Simulation summary

Calculations on CoSbTe in Pca21 with DFT-r2SCAN yield a total magnetic moment per atom of 0.00 Bohr magnetons per atom.
Calculations on yttrium carbide (Y4C7) in P2_1/c with DFT-HSE06 yield a total magnetic moment per atom of 0.00 Bohr magnetons per atom.
Calculations on Li2Mn3Co3NiGe3 in Imm2 with DFT-r2SCAN yield a total magnetic moment per atom of 1.06 Bohr magnetons per atom.
With r2SCAN+U, we obtain for sodium vanadium molybdenum oxide (Na2VMoO6) in P1 a total magnetic moment per atom of 0.00 Bohr magnetons per atom.